Pd-Au compound PdAu in R-3m, #166 | GGA-PBEsol | (ρλ)_ab: 7.827 10⁻¹⁶ Ω m² | (ρλ)_c: 12.55 10⁻¹⁶ Ω m²
Ti-W-Al compound Ti2WAl3 in R-3m, #166 | GGA-PBEsol | (ρλ)_ab: 17.61 10⁻¹⁶ Ω m² | (ρλ)_c: 9.180 10⁻¹⁶ Ω m² | Hill-averaged Poisson ratio: 0.225 | polycrystalline longitudinal sound velocity: 6.638 km/s | polycrystalline transverse sound velocity: 3.956 km/s | ΘD (elastic): 517.4 K
niobium arsenide in R3m, #160 | r2SCAN meta-GGA | (ρλ)_ab: 12.99 10⁻¹⁶ Ω m² | (ρλ)_c: 34.36 10⁻¹⁶ Ω m²
Ni-Au-Zn compound NiAu2Zn in I-4m2, #119 | GGA-PBEsol | (ρλ)_ab: 14.07 10⁻¹⁶ Ω m² | (ρλ)_c: 6.958 10⁻¹⁶ Ω m²
Mo2AlRh in I4/mmm | r2SCAN meta-GGA | (ρλ)_ab: 7.736 10⁻¹⁶ Ω m² | (ρλ)_c: 10.26 10⁻¹⁶ Ω m²
Nb-Pt-Ag compound NbPt2Ag in P4/mmm, #123 | r2SCAN meta-GGA | (ρλ)_ab: 14.09 10⁻¹⁶ Ω m² | (ρλ)_c: 8.080 10⁻¹⁶ Ω m²
Pt-Au compound PtAu in R-3m, #166 | GGA-PBEsol | (ρλ)_ab: 7.385 10⁻¹⁶ Ω m² | (ρλ)_c: 11.65 10⁻¹⁶ Ω m²
LaSc2NO2 in P-3m1, #164 | GGA-PBEsol | (ρλ)_ab: 16.63 10⁻¹⁶ Ω m² | (ρλ)_c: 25.71 10⁻¹⁶ Ω m² | Hill-averaged Poisson ratio: 0.222 | polycrystalline longitudinal sound velocity: 7.466 km/s | polycrystalline transverse sound velocity: 4.466 km/s | ΘD (elastic): 633.1 K